First-principles data

Ag$_{12}$Al$_{5}$Zn intermetallic (space group #189) by MACE-MPA-0 (machine-learned potential) => volume 16.8 Å³ per atom
Mn23Si6 (space group Fm-3m), at 1.5 GPa by SevenNet-l3i5 (machine-learned potential) => volume 11.8 Å³ per atom